Calculated properties

Calculations on O at an interstitial site in amorphous In-Ga-Zn oxide (In:Ga:Zn = 5:1:3 at. ratio) (mean over sites) with HSE06 (relaxed in HSE06) (remark: a learned potential made the glass; not checked against measurements; it may sooner change its charge at most sites; a lower hop is often missed) yield a lowest single-hop barrier (charge -2, the spare oxide ion moves on) of 0.98 eV and a lowest single-hop barrier (charge 0, the O-O bond passes to another pair of O) of 1.44 eV.

Calculations on O at an interstitial site in amorphous In-Ga-Zn oxide (In:Ga:Zn = 1:3:2 at. ratio) (mean over 3 sites with 1 In + 1 Ga + 1 Zn around the defect's anion) with HSE (remark: a learned potential made the glass; not checked against measurements; it may sooner change its charge at some sites; a lower hop is often missed) yield a lowest single-hop barrier (charge -2, the spare oxide ion moves on) of 1.01 eV.

With HSE, we obtain for substitutional Cl at the O site in a-InGaZnO with In:Ga:Zn = 2:3:1 (mean over sites) (remark: a learned potential made the glass; not checked against measurements; a lower hop is often missed; one hop doesn't show how mobile it is; the sites that gave a value needn't be typical) a lowest single-hop barrier (charge +1, Cl moves to another place) of 1.26 eV.

With HSE06 (relaxed in HSE06), we obtain for O interstitial in amorphous InGaZnO₄ (mean over sites) (remark: a learned potential made the glass; not checked against measurements; it may sooner change its charge at most sites; a lower hop is often missed) a lowest single-hop barrier (charge 0, the O-O bond passes to another pair of O) of 1.31 eV.